DFT results

## a-InGaZnO4 (low density, 5.24 g/cc), nearest metal to an H on metal at an O vacancy holding one H (charge -1; with two electrons trapped on metals)
HSE06 on r2SCAN geometries results
remark: such values missed their lab check; a learned potential made the glass; some sites may ionize in a larger cell; most sites are probably less stable than at charge +1
⁶⁷Zn nuclear quadrupole coupling constant C_Q (mean absolute value, 12 sites with Zn in that position): 26.3 MHz
unsigned ⁶⁷Zn QCC (C_Q), min. over 12 Zn sites: 13.8 MHz
upper end of the range of ⁶⁷Zn C_Q magnitudes across 12 sites occupied by zinc: 52.8 MHz
standard deviation (1σ) of the magnitude of the ⁶⁷Zn quadrupolar coupling constant C_Q over 12 Zn sites: 11.6 MHz
size of the quadrupole coupling C_Q of ⁶⁷Zn, mean over the 3 sites where it's bonded to 2 O and 1 H: 31.1 MHz
size of the quadrupole coupling C_Q of ⁶⁷Zn, mean over the 9 sites where it's bonded to 3 O and 1 H: 24.7 MHz